Calculated properties

Crystal & Symmetry & Theory & Average DOS within approximately ±0.2 eV of the Fermi level [states/eV per atom] \\
\hline
La2Pd6P & R-3m & OFR2 & 0.559 \\